[r2SCAN] InSc3Cd2O8 (space group #166) (remark: without LO-TO splitting): maximum zone-center phonon frequency (no LO-TO splitting) = 628 cm⁻¹
[r2SCAN+rVV10] Zr2SSeTe2 (space group P3m1) (remark: without LO-TO splitting): maximum zone-center phonon frequency (no LO-TO splitting) = 291 cm⁻¹
[PET-MAD-S 1.6 (machine-learned potential)] AlRh2Ta (space group #123), on the lattice of WRh2Al (remark: without LO-TO splitting): maximum zone-center phonon frequency (no LO-TO splitting) = 360 cm⁻¹
[rev-vdW-DF2] SrLi2S2 (space group P-3m1) (remark: without LO-TO splitting): maximum zone-center phonon frequency (no LO-TO splitting) = 388 cm⁻¹
[HSE06] GdPt5Al2 (space group I4/mmm) (remark: without LO-TO splitting): maximum zone-center phonon frequency (no LO-TO splitting) = 350 cm⁻¹
[MACE-MPA-0 (machine-learned potential)] ScHOSe (space group #11) (remark: without LO-TO splitting): maximum zone-center phonon frequency (no LO-TO splitting) = 3294 cm⁻¹
[MACE-MPA-0+D3(BJ) (machine-learned potential)] HfTiZrS6 (space group #8) (remark: without LO-TO splitting): maximum zone-center phonon frequency (no LO-TO splitting) = 343 cm⁻¹
[PBEsol] Ti3TaC2Si2 (space group #25) (remark: without LO-TO splitting): maximum zone-center phonon frequency (no LO-TO splitting) = 702 cm⁻¹
[PBEsol] IrCoLuGe2 (space group #119), -1.5% biaxial strain in the (001) plane (remark: without LO-TO splitting): maximum zone-center phonon frequency (no LO-TO splitting) = 307 cm⁻¹
[r2SCAN] Al2GaP3 (space group #44) (remark: without LO-TO splitting): maximum zone-center phonon frequency (no LO-TO splitting) = 447 cm⁻¹
[MACE-MPA-0 (machine-learned potential)] Zn2Ca2Ba (space group #65) (remark: doubtful: it relaxed to a cell whose proportions differ from the given one's by over 8%; without LO-TO splitting): maximum zone-center phonon frequency (no LO-TO splitting) = 152 cm⁻¹
[PBEsol] W2SnP (space group P4mm) (remark: without LO-TO splitting): maximum zone-center phonon frequency (no LO-TO splitting) = 344 cm⁻¹
[r2SCAN] ordered Hg0.25Zn0.75S (space group #156) (remark: without LO-TO splitting): maximum zone-center phonon frequency (no LO-TO splitting) = 340 cm⁻¹
[r2SCAN] VAu3Se4 (space group #215) (remark: without LO-TO splitting): maximum zone-center phonon frequency (no LO-TO splitting) = 284 cm⁻¹
[PBEsol] ZnMg5O6 (space group #123), at 4.5 GPa (remark: without LO-TO splitting): maximum zone-center phonon frequency (no LO-TO splitting) = 666 cm⁻¹
[PET-OMat-S (machine-learned potential)] ReCaF6 (space group #148), -1% biaxial strain in the (11-20) plane (remark: without LO-TO splitting): maximum zone-center phonon frequency (no LO-TO splitting) = 632 cm⁻¹